Compound  Space group  Method  net magnetic moment μ [μ_B/atom]
Y3Ga3Al2O12  Ia-3d  r2SCAN  0.00